{"formula": "Hf12Re5Os4Au5", "sg": "P4/mmm", "xc": "r2SCAN meta-GGA", "average volume per atom [Å3/atom]": 17.7}
{"formula": "Y2CaO4", "sg": "Fd-3m", "xc": "r2SCAN meta-GGA", "average volume per atom [Å3/atom]": 15.8}